{"formula": "SiO₂(0001) (α-quartz, 9.7 geminal SiOH/nm²)", "case": "etch step (*O)2SiF2 + NH3(g) → (*O)SiF2(NH2) + *OH (NH3 breaking the Si-O back bond), 1.44 nm² cell", "xc": "transition-state theory on HSE06-D3(BJ)//r²SCAN+rVV10", "remark": "r2SCAN+rVV10 missed its lab check on barriers; a higher saddle may lie on the way", "log10 of the rate of crossing the barrier in s⁻¹ (from the gas at 1 Torr, per free site, 250 °C)": -8.9, "log10 of the rate of crossing the barrier in s⁻¹ (from the gas at 1 Torr, per free site, 600 °C)": -4.8, "log10 of the rate constant of crossing the barrier in s⁻¹ (from the adsorbed state, 25 °C)": -18.3, "log10 of the rate constant of crossing the barrier in s⁻¹ (from the adsorbed state, 250 °C)": -5.8, "log10 of the rate constant of crossing the barrier in s⁻¹ (from the adsorbed state, 600 °C)": 0.8}
{"formula": "stepped Si(001)-(2×1) with rebonded SB steps, H-terminated except at the reaction site", "case": "reaction Si2H6(g) → Si2H5* + H* (dissociative adsorption) at two neighbouring rebonded atoms at a step's foot (bare Ge and bare Ge), 4.73 nm² cell", "xc": "transition-state theory on r²SCAN+rVV10", "remark": "this method missed its lab check on barriers", "log10 of the rate of crossing the barrier in s⁻¹ (from the gas at 1 Torr, per free site, 400 °C)": 4.1, "log10 of the rate of crossing the barrier in s⁻¹ (from the gas at 1 Torr, per free site, 600 °C)": 3.6, "log10 of the rate of crossing the barrier in s⁻¹ (from the gas at 1 Torr, per free site, 800 °C)": 3.3, "log10 of the rate of crossing the barrier in s⁻¹ (from the gas at 1 Torr, per free site, 1000 °C)": 3.1, "log10 of the rate constant of crossing the barrier in s⁻¹ (from the adsorbed state, 400 °C)": 11.4, "log10 of the rate constant of crossing the barrier in s⁻¹ (from the adsorbed state, 600 °C)": 11.5}
{"formula": "Si(100)-(2×1) passivated with one F per dimer atom (two per dimer)", "case": "etch step F2(g) → F (on a further Si) + F (on its neighbour Ge and a further Si), with the surface's Ge-Si parted (the first reaction of F2 near the Si-Ge back bond of (*Ge)(*Si)SiF2; once the site has reacted with 1 F2; Ge in place of one of the site's Si neighbours), 1.18 nm² cell", "xc": "transition-state theory on RPBE//r²SCAN+rVV10", "remark": "r2SCAN+rVV10 missed its lab check on barriers; another bond may react more easily; the saddle may be that of another motion", "log10 of the rate of crossing the barrier in s⁻¹ (from the gas at 1 Torr, per free site, 25 °C)": -1.2, "log10 of the rate of crossing the barrier in s⁻¹ (from the gas at 1 Torr, per free site, 250 °C)": 0.9, "log10 of the rate of crossing the barrier in s⁻¹ (from the gas at 1 Torr, per free site, 600 °C)": 2.1}
{"formula": "β-Si3N4(0001) with 6.0 NH2 and 6.0 NH per nm²", "case": "reaction N-Hf(NH2)2(NEtMe)* + NH3 → N-Hf(NH2)3* + HNEtMe (co-reactant's ligand exchange; following N-H* + Hf(NEtMe)4 → N-Hf(NEtMe)3* + HNEtMe and then N-Hf(NEtMe)3* + NH3 → N-Hf(NH2)(NEtMe)2* + HNEtMe and then N-Hf(NH2)(NEtMe)2* + NH3 → N-Hf(NH2)2(NEtMe)* + HNEtMe; the grafted Hf is bonded to one NH and one NH2 of the surface), 1.50 nm² cell", "xc": "transition-state theory on rev-vdW-DF2//r²SCAN+rVV10", "remark": "r2SCAN+rVV10 missed its lab check on barriers", "log10 of the rate of crossing the barrier in s⁻¹ (from the gas at 1 Torr, per free site, 100 °C)": -0.7, "log10 of the rate of crossing the barrier in s⁻¹ (from the gas at 1 Torr, per free site, 200 °C)": -0.1, "log10 of the rate of crossing the barrier in s⁻¹ (from the gas at 1 Torr, per free site, 300 °C)": 0.4, "log10 of the rate of crossing the barrier in s⁻¹ (from the gas at 1 Torr, per free site, 400 °C)": 0.7, "log10 of the rate constant of crossing the barrier in s⁻¹ (from the adsorbed state, 100 °C)": 3.6, "log10 of the rate constant of crossing the barrier in s⁻¹ (from the adsorbed state, 200 °C)": 5.5}